Computed values

[HISS] NiAs-type AlP, Ir dopant on an Al site, doped with 4.17% iridium: density of states N(E) averaged over approximately EF ± 0.4 eV = 0.069 states/eV per atom
[r2SCAN] In3IrCa3Ge2 [P-62m, #189], (10-10) face, film thickness 6.3 Å: specific surface energy = 1.00 J/m^2
[HSE03] AuAsTe, (010) film, about 8 Å thick (on the ordered crystal's own axes), with P for the outermost As: density of states N(E) averaged over approximately EF ± 0.2 eV = 0.295 states/eV per atom
[PBEsol] Ca2Au4AgAl3 [C222], In substituting for Au (site 2 of 3), 1 in 12: density of states N(E) averaged over approximately EF ± 0.4 eV = 0.418 states/eV per atom